DFT results

amorphous Si3N4 with 4.3 NH2 and 4.3 NH per nm², surface N atom (bonded to H and Si, and to C of the adsorbate; 0.4 Å below the adsorbate-free surface's top heavy atom) beside reacted butanal (inserted into a surface Si-N bond), coverage 0.86 per nm² by r2SCAN+rVV10 (remark: one small patch, and a learned potential made the glass; the surface is metastable, as it has a lower form; other products may be lower) => d(N–H) 1.01 Å, d(N–Si) 1.73 Å, d(N–C_ads) 1.43 Å